Relaxed structures from a DFT study of interstitial O near the interface of HfO2/SiO2 on Si(110)

They can include metastable forms and reference structures, such as a clean host or a free molecule. Learned potentials proposed many of the starting structures, and made any amorphous part.

A periodic cell (H4Hf34O131Si122, charge -1, net moment 1 μB), relaxed in HSE06:
291
Lattice="10.8885 0 0 0 11.549 0 -0.6497 0.8591 35.8661" pbc="T T T"
Si 2.394 5.859 0.193
Si 8.013 6.001 0.297
Si 1.169 7.912 0.331
Si 6.704 7.976 0.273
Si 2.542 9.863 0.261
Si 7.896 10.04 0.343
Si 6.756 3.963 0.364
Si 6.493 0.382 0.528
Si 8.101 2.049 0.527
Si 2.583 2.139 0.477
Si 1.105 3.944 0.548
Si 1.229 0.226 0.571
Si 3.918 5.964 2.096
Si 5.297 7.907 2.192
Si 3.882 9.801 2.231
Si 5.344 4.069 2.281
Si 9.328 5.981 2.284
Si 10.71 7.92 2.284
Si 9.319 9.857 2.268
Si 5.173 0.209 2.401
Si 9.43 2.101 2.426
Si 3.922 2.181 2.386
Si 10.687 4.058 2.45
Si 10.759 0.172 2.458
Si 2.583 5.988 4.126
Si 6.63 0.188 4.241
Si 6.648 4.073 4.233
Si 7.996 5.996 4.216
Si 1.178 7.891 4.201
Si 6.606 7.892 4.168
Si 2.556 9.794 4.2
Si 7.981 9.809 4.206
Si 1.237 0.187 4.313
Si 7.974 2.122 4.261
Si 2.529 2.162 4.274
Si 1.195 4.093 4.309
Si 5.258 0.204 6.136
Si 5.272 4.07 6.139
Si 3.892 5.979 6.118
Si 9.345 5.988 6.145
Si 5.267 7.885 6.101
Si 10.729 7.892 6.135
Si 3.926 9.81 6.124
Si 9.347 9.81 6.134
Si 10.706 0.195 6.165
Si 3.92 2.143 6.16
Si 9.355 2.134 6.178
Si 10.713 4.071 6.221
Si 1.222 0.194 8.028
Si 6.612 0.212 8.046
Si 7.969 5.983 8.048
Si 1.233 7.888 8.026
Si 6.584 7.886 8.041
Si 7.942 9.814 8.036
Si 2.56 2.136 8.08
Si 7.975 2.136 8.095
Si 1.206 4.062 8.133
Si 6.607 4.058 8.076
Si 2.599 5.962 8.125
Si 2.571 9.819 8.056
Si 9.407 5.991 9.903
Si 5.179 7.826 9.934
Si -0.174 7.933 9.889
Si 9.33 9.828 9.926
Si 10.699 11.727 9.869
Si 9.393 2.111 9.987
Si 3.889 2.155 10.026
Si 5.249 4.087 10.006
Si 3.914 9.816 10.009
Si 5.246 11.757 9.954
Si -0.175 4.058 10.05
Si 3.763 5.944 10.211
Si 6.862 4.001 11.75
Si 6.67 7.857 11.726
Si 8.077 5.993 11.793
Si 1.155 7.99 11.791
Si 1.125 11.75 11.764
Si 6.654 11.75 11.82
Si 2.367 2.179 11.865
Si 7.999 9.787 11.87
Si 2.516 9.868 11.934
Si 8.106 2.025 11.95
Si 0.969 4.027 12.12
Si 2.214 6.006 12.538
Si 5.437 4.051 13.515
Si 5.143 0.393 13.579
Si 3.864 2.337 13.599
Si 5.393 7.979 13.651
Si 9.489 9.568 13.71
Si 4.082 9.881 13.719
Si -0.157 11.6 13.691
Si 9.193 5.972 13.841
Si 4.154 5.958 13.856
Si 0.189 7.42 13.892
O 1.33 6.233 14.02
Si 9.214 1.839 14.088
Si 10.371 3.943 14.133
O 1.153 11.629 14.738
H 5.879 0.586 14.832
H 8.141 6.145 14.88
O 6.354 8.337 14.941
O 3.368 2.784 15.145
O 5.763 3.832 15.17
O 0.593 8.317 15.223
O 8.78 9.261 15.178
O 8.23 1.451 15.385
O 3.764 5.47 15.421
O 3.85 9.692 15.357
O 0.136 4.133 15.673
Si 4.27 3.974 15.868
Si 7.322 9.19 15.886
O 6.926 10.748 16.131
Si 1.236 11.595 16.331
Si 7.632 0.579 16.621
Si 0.815 8.812 16.706
O 0.634 1.375 16.942
Si 3.432 9.932 16.868
O 0.337 10.355 16.869
O 2.728 11.393 16.909
Si -0.199 4.472 17.191
O 2.355 8.76 17.2
O 7.253 8.45 17.316
O 9.356 5.387 17.356
O 6.53 1.387 17.528
O 4.213 3.82 17.462
O -0.074 7.998 17.744
O 8.816 11.719 17.653
O 1.001 5.227 17.986
O 10.355 3.183 18.116
O 4.521 9.905 18.074
Si 0.495 1.991 18.402
Si 8.623 5.75 18.72
O 7.035 5.889 18.665
O 1.943 2.381 19.034
Si 6.53 1.799 19.1
Hf 6.862 7.956 19.144
O 8.964 7.316 19.208
O 7.284 3.185 19.331
Hf 3.678 3.71 19.336
Si 10.469 7.97 19.294
Hf 9.173 11.136 19.47
O -0.039 0.994 19.602
Si 1.23 5.499 19.583
Si 4.233 9.49 19.632
O 4.78 7.914 19.665
O 5.032 2.03 19.779
O 2.818 5.539 19.782
O 7.743 9.642 19.838
O 7.314 0.635 19.967
O 0.57 6.93 20.023
O 10.392 9.414 20.019
O 8.99 4.98 20.097
O 2.754 9.813 20.138
O 0.573 4.341 20.498
O 5.016 4.799 20.528
Hf 6.991 4.561 20.725
O 5.264 10.143 20.688
O 6.703 6.74 21.017
Hf 1.635 1.482 21.07
O 3.032 2.949 21.145
Hf 4.511 6.663 21.42
O 9.065 11.296 21.518
Hf 6.939 10.777 21.557
O 3.187 12.034 21.802
Hf 10.1 4.679 21.93
Hf 4.617 2.093 21.972
O 3.102 7.978 22.029
O 0.737 11.212 21.997
O 6.407 3.064 22.067
O 9.559 7.454 22.123
Hf 2.495 10.008 22.141
Hf 10.002 9.442 22.24
O 8.074 5.04 22.527
O 7.799 9.223 22.571
O 5.681 11.992 22.625
O 9.462 2.898 22.711
O 1.027 2.163 22.826
O 3.408 5.594 22.794
Hf 7.738 7.136 22.805
O 0.53 5.559 22.996
O 0.96 8.794 22.951
O 5.613 7.406 23.111
Hf 10.151 0.888 23.234
Hf 1.793 6.988 23.448
O 3.768 2.896 23.726
Hf 7.591 2.914 23.752
O 3.796 10.025 23.762
O 8.247 0.992 23.885
O 9.796 10.508 23.899
O 5.979 4.691 24.458
Hf 4.014 4.835 24.522
Hf 4.881 8.495 24.625
O 6.29 10.121 24.648
Hf 4.98 11.675 24.573
Hf 1.923 2.298 24.733
O 6.062 1.87 24.803
O 8.329 6.727 24.756
O 3.333 7.124 24.84
O 0.208 1.155 25.01
O 3.141 0.777 25.258
O 2.093 4.279 25.267
O 0.691 6.805 25.366
Hf 8.282 10.54 25.415
O 7.951 3.525 25.655
Hf 7.146 5.452 26.014
O 5.865 7.093 26.008
O 9.689 9.198 25.993
Hf 9.799 7.325 26.116
O 8.906 12.025 26.474
O 4.502 9.234 26.599
O 5.255 11.809 26.638
Hf 6.445 2.35 26.744
O 3.897 5.416 26.653
Hf 1.759 5.678 26.799
O 1.61 2.056 26.886
Hf -0.087 12.08 27.048
O 7.368 9.867 27.093
O 4.412 2.567 27.209
O 8.587 6.134 27.327
Hf 3.257 0.805 27.41
O 6.233 4.279 27.412
O 1.738 10.84 27.377
Hf 4.453 7.342 27.462
O 0.151 4.684 27.574
O 2.44 7.544 27.609
Hf 5.713 10.211 27.917
O -0.133 7.429 27.986
Hf 1.117 9.044 28.272
Hf 4.404 4.193 28.427
O 6.839 1.631 28.51
O -0.418 1.771 28.477
O 2.464 4.56 28.473
O -0.491 10.466 28.487
Hf 1.043 3.056 28.703
O 5.336 8.509 28.938
Hf 9.772 5.684 28.982
O 4.9 6.071 29.032
O 4.291 11.444 29.015
O 2.634 1.838 29.268
O 8.257 4.633 29.733
O 8.058 11.304 29.681
Si 9.525 10.658 29.849
Si 7.318 1.164 29.967
O 0.194 4.349 30.135
O 1.744 8.962 30.074
O 4.682 3.302 30.324
O 9.24 9.194 30.366
Hf 4.105 1.147 30.594
O 8.335 2.206 30.633
O 9.725 6.758 30.641
Hf 5.356 7.233 30.639
O 6.031 0.915 30.9
O -0.455 11.506 30.873
O 7.219 7.582 31.023
Si 8.172 3.754 31.075
Si 8.781 7.919 31.214
O 3.986 8.4 31.383
Si 2.394 8.493 31.498
O 0.425 2.329 31.646
Si 0.052 3.91 31.708
Si 5.191 4.053 31.723
O 4.838 5.601 31.705
O 6.788 3.911 31.881
O 1.79 7.052 31.916
Si -0.219 0.911 32.138
O 9.389 4.096 32.109
O 3.299 11.782 32.127
O 1.104 4.672 32.66
O 1.992 9.527 32.656
O 4.425 3.117 32.823
O 8.975 8.327 32.764
O 9.286 1.115 32.937
Si 2.284 11.036 33.144
O 0.871 11.802 33.109
Si 1.282 6.207 33.187
O -0.192 6.624 33.661
Si 9.573 7.679 34.095
Si 8.96 1.152 34.514
Si 4.355 3.069 34.456
O 2.262 6.425 34.475
O 2.743 10.937 34.703
O 8.148 2.494 34.931
O 2.814 3.075 34.935
O 8.417 6.892 34.896
H 5.16 8.804 34.942
O 8.167 11.335 34.896
O 5.039 1.701 35
O 5.118 4.417 34.953
O -0.625 8.833 34.992
O -0.509 1.242 35.236
H -0.481 4.632 35.269

A periodic cell (H4Hf34O131Si122, charge -2), relaxed in HSE06:
291
Lattice="10.8885 0 0 0 11.549 0 -0.6497 0.8591 35.8661" pbc="T T T"
Si 2.409 5.853 0.19
Si 8.026 5.992 0.296
Si 1.18 7.904 0.328
Si 6.718 7.967 0.271
Si 2.553 9.856 0.263
Si 7.911 10.031 0.341
Si 6.767 3.954 0.359
Si 6.506 0.373 0.522
Si 8.112 2.041 0.524
Si 2.596 2.13 0.477
Si 1.119 3.937 0.545
Si 1.238 0.219 0.569
Si 3.932 5.955 2.089
Si 5.312 7.897 2.189
Si 3.897 9.79 2.227
Si 5.357 4.058 2.274
Si 9.341 5.97 2.281
Si 10.722 7.91 2.278
Si 9.331 9.847 2.267
Si 5.188 0.198 2.396
Si 9.442 2.091 2.422
Si 3.935 2.17 2.383
Si 10.701 4.048 2.447
Si 10.771 0.162 2.456
Si 2.6 5.976 4.12
Si 6.644 0.176 4.237
Si 6.66 4.06 4.228
Si 8.009 5.983 4.213
Si 1.194 7.878 4.192
Si 6.618 7.88 4.168
Si 2.573 9.781 4.197
Si 7.996 9.796 4.208
Si 1.254 0.172 4.309
Si 2.543 2.15 4.273
Si 7.989 2.11 4.259
Si 1.21 4.082 4.307
Si 5.272 0.19 6.133
Si 5.287 4.055 6.134
Si 3.904 5.965 6.115
Si 9.36 5.974 6.14
Si 5.282 7.871 6.104
Si 10.748 7.876 6.125
Si 3.939 9.797 6.125
Si 9.363 9.794 6.136
Si 10.726 0.176 6.162
Si 3.932 2.13 6.162
Si 9.379 2.116 6.171
Si 10.73 4.058 6.221
Si 6.63 0.196 8.04
Si 7.982 5.968 8.041
Si 1.249 7.867 8.016
Si 6.599 7.874 8.045
Si 7.963 9.798 8.044
Si 1.232 11.726 8.032
Si 2.566 2.122 8.081
Si 8.002 2.115 8.085
Si 6.637 4.03 8.059
Si 1.221 4.054 8.137
Si 2.627 5.945 8.13
Si 2.582 9.803 8.058
Si 9.416 5.984 9.898
Si 5.187 7.797 9.932
Si -0.153 7.919 9.876
Si 9.341 9.809 9.945
Si -0.179 11.712 9.879
Si 5.253 11.744 9.941
Si 3.896 2.14 10.024
Si 9.407 2.099 9.99
Si 5.274 4.064 9.974
Si 3.929 9.798 10.01
Si -0.164 4.051 10.057
Si 3.789 5.899 10.215
Si 6.867 3.991 11.733
Si 6.684 7.86 11.722
Si 8.079 5.983 11.785
Si 1.169 7.955 11.774
Si 1.124 11.735 11.785
Si 6.67 11.727 11.796
Si 8.106 2.016 11.949
Si 2.365 2.169 11.865
Si 2.51 9.845 11.921
Si 8.029 9.781 11.911
Si 0.972 4.02 12.138
Si 2.162 6.022 12.607
Si 5.149 0.379 13.548
Si 5.436 4.054 13.5
Si 3.875 2.327 13.591
Si 5.394 7.975 13.644
Si 4.075 9.873 13.71
Si -0.202 11.549 13.691
Si 9.217 5.977 13.816
Si 9.51 9.475 13.775
Si 4.143 5.954 13.854
Si 0.118 7.55 13.856
O 1.282 6.319 14.036
Si 9.226 1.821 14.086
Si 10.344 3.936 14.128
H 5.912 0.573 14.785
H 8.138 6.134 14.837
O 1.115 11.591 14.752
O 6.35 8.352 14.938
O 3.384 2.769 15.147
O 5.772 3.832 15.161
O 0.652 8.332 15.257
O 8.75 9.351 15.271
O 8.22 1.435 15.385
O 3.766 5.463 15.428
O 3.853 9.703 15.359
O 0.126 4.13 15.675
Si 4.28 3.968 15.855
Si 7.282 9.223 15.901
O 6.838 10.765 16.188
Si 1.221 11.586 16.337
Si 7.603 0.583 16.616
Si 0.841 8.817 16.728
O 0.622 1.375 16.943
Si 3.44 9.956 16.867
O 0.348 10.357 16.945
O 2.725 11.412 16.903
Si -0.205 4.477 17.184
O 2.38 8.784 17.245
O 7.189 8.463 17.331
O 9.351 5.395 17.366
O 6.529 1.424 17.534
O 4.221 3.819 17.46
O 8.785 11.713 17.659
O -0.037 7.984 17.77
O 0.994 5.221 18
O 10.348 3.193 18.123
O 4.524 9.945 18.087
Si 0.487 1.998 18.395
Si 8.62 5.764 18.724
O 7.029 5.892 18.687
O 1.938 2.388 19.033
Si 6.533 1.813 19.103
Hf 6.851 7.968 19.145
O 8.956 7.333 19.204
Hf 3.671 3.718 19.319
Si 10.471 7.969 19.305
O 7.292 3.193 19.354
Hf 9.176 11.139 19.46
O -0.045 1.006 19.606
Si 1.217 5.493 19.593
Si 4.224 9.506 19.628
O 4.763 7.925 19.667
O 5.032 2.045 19.784
O 2.807 5.545 19.794
O 7.74 9.65 19.852
O 7.31 0.644 19.972
O 10.389 9.411 20.036
O 8.987 5.003 20.109
O 0.543 6.913 20.055
O 2.746 9.825 20.146
O 0.569 4.328 20.512
O 5.007 4.807 20.525
Hf 6.984 4.578 20.727
O 5.255 10.145 20.699
O 6.683 6.748 21.033
Hf 1.626 1.502 21.063
O 3.026 2.961 21.143
Hf 4.496 6.669 21.408
Hf 6.935 10.785 21.548
O 9.062 11.303 21.52
O 3.177 12.048 21.8
Hf 10.091 4.69 21.931
Hf 4.611 2.101 21.958
O 3.089 7.986 22.034
O 0.73 11.227 22.001
O 6.395 3.079 22.075
O 9.543 7.462 22.134
Hf 2.482 10.022 22.138
Hf 9.988 9.449 22.24
O 8.064 5.048 22.537
O 7.791 9.236 22.587
O 5.674 12.003 22.623
O 9.452 2.907 22.713
O 1.018 2.176 22.827
O 3.397 5.603 22.796
Hf 7.721 7.145 22.811
O 0.52 5.57 23.001
O 0.947 8.804 22.953
O 5.597 7.415 23.119
Hf 10.143 0.895 23.225
Hf 1.784 6.999 23.445
O 3.759 2.904 23.726
Hf 7.583 2.923 23.75
O 3.783 10.038 23.763
O 8.238 0.999 23.885
O 9.793 10.52 23.903
O 5.969 4.699 24.464
Hf 4.004 4.839 24.516
Hf 4.863 8.506 24.622
Hf 4.97 11.687 24.565
Hf 1.914 2.306 24.727
O 6.274 10.132 24.652
O 6.056 1.879 24.806
O 8.317 6.73 24.762
O 3.317 7.135 24.847
O 0.2 1.165 25.008
O 3.131 0.786 25.257
O 2.083 4.286 25.266
O 0.68 6.813 25.37
Hf 8.271 10.553 25.402
O 7.942 3.533 25.657
Hf 7.134 5.46 26.015
O 5.856 7.102 26.011
O 9.669 9.203 25.986
Hf 9.787 7.331 26.117
O 8.899 12.032 26.47
O 4.488 9.241 26.602
O 5.24 11.816 26.635
Hf 6.438 2.358 26.743
O 3.89 5.421 26.652
Hf 1.752 5.685 26.793
O 1.604 2.063 26.885
Hf -0.096 12.087 27.041
O 7.359 9.884 27.088
O 4.405 2.574 27.211
O 8.577 6.141 27.331
Hf 3.249 0.812 27.407
O 6.226 4.284 27.418
O 1.731 10.846 27.374
Hf 4.445 7.349 27.46
O 0.143 4.692 27.571
O 2.431 7.549 27.61
Hf 5.703 10.219 27.912
O -0.145 7.44 27.988
Hf 1.11 9.05 28.269
Hf 4.395 4.2 28.426
O 6.835 1.628 28.505
O -0.426 1.778 28.47
O 2.455 4.567 28.472
O -0.498 10.471 28.48
Hf 1.037 3.06 28.7
O 5.335 8.515 28.936
Hf 9.766 5.69 28.98
O 4.892 6.078 29.032
O 4.283 11.451 29.014
O 2.627 1.845 29.269
O 8.252 4.637 29.732
O 8.055 11.305 29.685
Si 9.523 10.661 29.846
Si 7.314 1.167 29.964
O 0.187 4.354 30.13
O 1.741 8.967 30.07
O 4.68 3.309 30.319
O 9.242 9.196 30.362
Hf 4.1 1.153 30.594
O 8.332 2.209 30.627
O 9.721 6.761 30.64
Hf 5.355 7.237 30.637
O 6.027 0.92 30.896
O -0.452 11.509 30.864
O 7.218 7.589 31.019
Si 8.17 3.757 31.073
Si 8.781 7.924 31.215
O 3.984 8.405 31.376
Si 2.391 8.494 31.493
O 0.424 2.33 31.634
Si 0.051 3.912 31.703
Si 5.19 4.055 31.722
O 4.84 5.604 31.703
O 6.787 3.913 31.878
O 1.792 7.05 31.904
Si -0.216 0.912 32.132
O 9.389 4.096 32.106
O 3.303 11.776 32.12
O 1.109 4.67 32.649
O 1.989 9.526 32.651
O 4.426 3.111 32.815
O 8.976 8.331 32.763
O 9.29 1.114 32.931
Si 2.288 11.033 33.142
O 0.878 11.805 33.096
Si 1.285 6.206 33.179
O -0.193 6.62 33.638
Si 9.58 7.677 34.092
Si 8.972 1.145 34.513
Si 4.367 3.06 34.454
O 2.266 6.424 34.462
O 2.749 10.934 34.696
O 8.161 2.489 34.925
O 2.826 3.065 34.93
O 5.134 4.408 34.939
O 8.425 6.886 34.888
H 5.18 8.794 34.935
O 8.18 11.328 34.89
O 5.055 1.691 34.987
O -0.607 8.827 34.98
O -0.492 1.234 35.223
H -0.459 4.627 35.259

A periodic cell (H4Hf34O131Si122, charge +1, net moment 1 μB), relaxed in HSE06:
291
Lattice="10.8885 0 0 0 11.549 0 -0.6497 0.8591 35.8661" pbc="T T T"
Si 2.386 5.839 0.173
Si 2.538 9.845 0.243
Si 8.011 5.981 0.282
Si 1.165 7.895 0.324
Si 6.698 7.954 0.257
Si 7.885 10.019 0.328
Si 6.754 3.945 0.359
Si 6.483 0.364 0.516
Si 8.094 2.028 0.518
Si 2.575 2.12 0.461
Si 1.096 3.926 0.533
Si 1.224 0.206 0.56
Si 3.912 5.944 2.079
Si 5.292 7.885 2.177
Si 3.874 9.779 2.22
Si 5.34 4.048 2.277
Si 9.326 5.962 2.275
Si 10.71 7.897 2.286
Si 9.315 9.835 2.259
Si 5.164 0.185 2.391
Si 9.428 2.078 2.417
Si 3.917 2.161 2.372
Si 10.684 4.035 2.439
Si 10.757 0.146 2.45
Si 2.578 5.964 4.104
Si 6.624 0.165 4.226
Si 7.97 2.095 4.248
Si 6.647 4.052 4.226
Si 7.994 5.973 4.206
Si 1.173 7.87 4.207
Si 6.603 7.874 4.151
Si 2.553 9.767 4.191
Si 7.98 9.786 4.197
Si 1.234 0.164 4.303
Si 2.528 2.134 4.258
Si 1.194 4.069 4.297
Si 5.26 0.17 6.125
Si 3.919 2.117 6.146
Si 5.273 4.04 6.132
Si 3.897 5.957 6.08
Si 9.343 5.968 6.135
Si 5.266 7.863 6.083
Si 10.724 7.87 6.144
Si 3.915 9.79 6.12
Si 9.341 9.787 6.131
Si 10.704 0.167 6.15
Si 9.35 2.108 6.166
Si 10.707 4.043 6.203
Si 2.564 5.941 8.05
Si 7.976 5.956 8.041
Si 6.586 7.863 8.017
Si 7.956 9.775 8.049
Si 1.21 11.725 8.016
Si 6.612 11.725 8.037
Si 2.558 2.107 8.058
Si 7.974 2.099 8.083
Si 1.192 4.033 8.12
Si 6.618 4.032 8.061
Si 1.21 7.88 8.054
Si 2.566 9.797 8.06
Si 10.674 11.699 9.844
Si 9.39 5.974 9.916
Si 5.229 7.86 9.943
Si 5.256 11.727 9.946
Si 3.877 2.115 10.009
Si 9.369 2.097 9.989
Si 5.284 4.006 10.003
Si 10.692 4.024 10.032
Si 3.881 5.908 10.023
Si -0.146 7.889 9.969
Si 3.896 9.808 10.023
Si 9.34 9.793 9.954
Si 6.725 7.87 11.733
Si 1.088 11.694 11.729
Si 2.327 2.117 11.807
Si 6.801 4.005 11.822
Si 8.07 5.964 11.817
Si 6.7 11.75 11.785
Si 2.423 5.868 11.915
Si 1.216 7.867 11.893
Si 8.069 9.801 11.937
Si 8.1 2.054 11.967
Si 2.526 9.829 11.971
Si 0.954 4.013 12.097
Si 5.234 0.446 13.541
Si 5.295 3.969 13.538
Si 3.772 2.215 13.569
Si 5.519 8.218 13.655
Si 4.111 10.017 13.741
Si -0.122 11.741 13.695
Si 3.771 5.694 13.812
Si 9.26 6.001 13.815
Si -0.09 7.782 13.81
Si 9.523 9.724 13.872
Si 9.208 1.915 14.102
Si 10.414 3.99 14.148
O 4.521 7.066 14.203
O 1.238 0.37 14.651
H 5.918 0.796 14.789
O 6.567 8.536 14.83
H 8.269 6.194 14.909
O 3.305 2.464 15.148
O 5.521 3.883 15.204
O 3.175 5.077 15.211
O 0.836 7.776 15.191
O 8.256 1.547 15.409
O 8.864 9.472 15.361
O 3.931 9.741 15.357
O 0.206 4.207 15.648
Si 3.995 3.791 15.854
Si 7.362 9.35 15.962
O 6.877 10.889 16.111
Si 1.29 11.559 16.22
O 0.495 10.158 16.307
Si 0.956 8.631 16.554
Si 7.646 0.668 16.658
Si 3.48 9.923 16.882
O 2.736 11.362 16.891
O 0.536 1.14 17.025
O 2.46 8.681 17.139
Si -0.163 4.49 17.192
O 9.367 5.366 17.339
O 7.183 8.552 17.327
O 3.974 3.77 17.432
O 6.553 1.486 17.543
O 8.817 11.718 17.65
O -0.022 8.08 17.681
O 10.412 3.149 18.024
O 1.016 5.268 17.973
O 4.537 9.94 18.101
Si 0.483 1.925 18.413
O 7.044 5.928 18.621
Si 8.63 5.778 18.698
O 1.929 2.317 19.032
Si 6.53 1.84 19.136
O 8.989 7.358 19.118
Hf 6.854 7.967 19.171
Si 10.487 8.026 19.23
O 7.322 3.202 19.365
Hf 3.648 3.723 19.38
Hf 9.127 11.154 19.507
O -0.102 1.015 19.649
Si 1.23 5.549 19.577
O 4.781 7.933 19.664
Si 4.235 9.508 19.661
O 5.026 2.081 19.778
O 2.816 5.569 19.788
O 7.723 9.647 19.872
O 7.274 0.638 19.974
O 0.584 6.995 19.971
O 10.38 9.459 19.969
O 8.986 5.029 20.085
O 2.746 9.831 20.134
O 0.559 4.384 20.462
O 5.019 4.825 20.502
Hf 6.993 4.586 20.74
O 5.249 10.147 20.738
O 6.717 6.763 21.004
Hf 1.616 1.464 21.086
O 3.005 2.96 21.145
Hf 4.509 6.68 21.438
O 9.044 11.31 21.535
Hf 6.923 10.785 21.611
O 3.183 12.045 21.814
Hf 10.097 4.685 21.924
Hf 4.599 2.118 22.004
O 3.1 7.991 22.024
O 0.73 11.212 21.993
O 6.388 3.094 22.072
O 9.56 7.475 22.104
Hf 10.009 9.458 22.242
Hf 2.5 10.014 22.154
O 8.079 5.06 22.52
O 7.804 9.234 22.594
O 5.668 12.023 22.638
O 9.45 2.909 22.706
O 1.016 2.172 22.829
O 3.412 5.601 22.791
Hf 7.75 7.152 22.814
O 0.53 5.567 22.979
O 0.961 8.802 22.952
O 5.62 7.416 23.106
Hf 10.14 0.904 23.253
Hf 1.788 6.993 23.455
O 3.759 2.914 23.73
Hf 7.578 2.924 23.761
O 3.795 10.03 23.771
O 8.235 1.001 23.885
O 9.798 10.515 23.9
O 5.981 4.699 24.459
Hf 4.016 4.862 24.538
Hf 4.89 8.503 24.636
O 6.292 10.133 24.638
Hf 4.975 11.686 24.591
Hf 1.916 2.314 24.747
O 6.054 1.884 24.811
O 8.336 6.738 24.756
O 3.343 7.123 24.832
O 0.2 1.173 25.018
O 3.137 0.792 25.262
O 2.093 4.295 25.273
O 0.696 6.812 25.359
Hf 8.283 10.537 25.427
O 7.953 3.533 25.656
Hf 7.15 5.458 26.02
O 5.866 7.096 26.008
O 9.701 9.207 26
Hf 9.806 7.333 26.12
O 8.903 12.027 26.478
O 4.511 9.239 26.603
O 5.256 11.814 26.646
O 3.896 5.427 26.661
Hf 6.447 2.358 26.754
Hf 1.755 5.69 26.813
O 1.609 2.063 26.891
O 7.367 9.86 27.094
Hf -0.09 12.081 27.057
O 4.414 2.573 27.215
O 8.591 6.144 27.33
Hf 3.255 0.812 27.418
O 6.233 4.288 27.415
O 1.739 10.848 27.381
Hf 4.461 7.348 27.471
O 0.148 4.683 27.579
O 2.45 7.556 27.608
Hf 5.718 10.217 27.927
O -0.114 7.42 27.982
Hf 1.123 9.05 28.272
Hf 4.402 4.199 28.43
O 6.838 1.638 28.52
O -0.414 1.767 28.49
O 2.462 4.57 28.48
O -0.49 10.462 28.492
Hf 1.044 3.06 28.703
Hf 9.773 5.684 28.983
O 4.903 6.075 29.041
O 5.338 8.516 28.95
O 4.29 11.446 29.021
O 2.638 1.845 29.272
O 8.257 4.638 29.742
O 8.063 11.311 29.687
Si 9.526 10.657 29.853
Si 7.32 1.169 29.975
O 0.193 4.345 30.142
O 1.749 8.966 30.078
O 4.686 3.305 30.326
O 9.23 9.196 30.373
Hf 4.108 1.149 30.593
O 8.337 2.209 30.646
O 9.735 6.759 30.647
Hf 5.357 7.236 30.645
O 6.032 0.919 30.909
O -0.443 11.492 30.882
O 7.221 7.571 31.039
Si 8.172 3.759 31.082
Si 8.782 7.914 31.213
O 3.989 8.403 31.401
Si 2.397 8.497 31.498
O 0.426 2.325 31.663
Si 0.049 3.905 31.71
Si 5.195 4.059 31.719
O 4.835 5.604 31.718
O 6.79 3.915 31.894
O 1.79 7.055 31.92
Si -0.212 0.904 32.138
O 9.39 4.097 32.122
O 3.298 11.788 32.136
O 1.102 4.667 32.669
O 1.986 9.524 32.663
O 4.427 3.116 32.823
O 8.982 8.317 32.769
O 9.286 1.1 32.937
Si 2.283 11.034 33.138
O 0.867 11.802 33.133
Si 1.291 6.201 33.179
O -0.169 6.625 33.698
Si 9.573 7.668 34.093
Si 4.349 3.057 34.443
Si 8.949 1.134 34.502
O 2.276 6.406 34.477
O 2.747 10.926 34.706
O 8.133 2.475 34.928
O 2.808 3.059 34.933
O 8.419 6.868 34.897
H 5.144 8.779 34.937
O 8.155 11.318 34.894
O 5.027 1.689 35.003
O 5.104 4.401 34.971
O 10.234 8.821 35.022
O -0.538 1.227 35.259
H -0.507 4.606 35.271
